gaseous SnH(OMe)2, name: hydridodimethoxotin; ωB97X-D3(BJ); Sn–H distance (center to ligand) 1.726 angstrom; Sn–O distance (center to ligand) 1.971 angstrom; smallest ∠(H–Sn–O) 104 deg; maximum bond angle θ(H-Sn-O) 105 deg; angle between two Sn–O bonds 106 deg